Simulation summary

## α-ditantalum carbide, -1% biaxial strain in the (0001) plane
PET-MAD-S 1.6 (machine-learned potential) results
wavenumber of the lowest-lying optical phonon at the Brillouin zone centre (negative if imaginary): 112.5 cm⁻¹

## Ba₂OI₂ (space group Cmmm)
MACE-MPA-0+D3(BJ) (machine-learned potential) results
wavenumber of the lowest-lying optical phonon at the Brillouin zone centre (negative if imaginary): 23.46 cm⁻¹